Task: estimate the HSE06 result for arsenic pentoxide [Pnna, #52].
Answer: calculated band gap 3.95 eV

Task: estimate the HSE06 result for YVO4 [I41/amd].
Answer: calculated band gap 4.59 eV
Measurements on it find a band gap of 3.8 eV.

Task: estimate the rev-vdW-DF2 result for zirconium diiodide [P63/mmc, #194].
Answer: calculated band gap 0.50 eV
As measured, ZrI2 (α (β-MoTe2 type), P21/m) has a band gap of 0.1 eV (approximate, electrical).

Task: estimate the HSE06 result for zinc azide [P21/c, #14].
Answer: calculated band gap 4.91 eV

Task: estimate the HSE06 result for SrP3 [C2/m].
Answer: calculated band gap 0.32 eV

Task: estimate the r2SCAN+U result for V5Mo2O19 [Pm].
Answer: calculated band gap 0.98 eV

Q: What does HSE06 give for Ag12Ti5SnS18 [P1, #1]?
A: The calculated band gap is 1.49 eV.

Q: What does LDA give for Ca2Os3Zn [P63/mmc, #194]?
A: The calculated band gap is 0.00 eV.

Q: What does DD-RSH-CAM with spin-orbit coupling give for CuZnGa2Si3BN8 [Pc, #7]?
A: The calculated band gap is 4.49 eV.

Task: estimate the HSE06 result for Lu4C3 [I-43d, #220].
Answer: calculated band gap 1.15 eV

Task: estimate the HSE06 result for AgHg2AlTe4 [I-42m, #121].
Answer: calculated band gap 0.91 eV

Task: estimate the HSE06+D3 result for CdZnTe2 [R3m, #160].
Answer: calculated band gap 1.79 eV

Q: What does r2SCAN+rVV10 give for NaSn6Ge24WTe32 [R3m, #160]?
A: The calculated band gap is 0.43 eV.

Q: What does HSE06 give for AgIrS2 [R-3m, #166]?
A: The calculated band gap is 1.85 eV.

Task: estimate the HSE06 result for Ta4Pt5Ge5 [I-4].
Answer: calculated band gap 1.67 eV

Task: estimate the HSE06 result for KBa6CaBi3Te3 [R3, #146].
Answer: calculated band gap 1.69 eV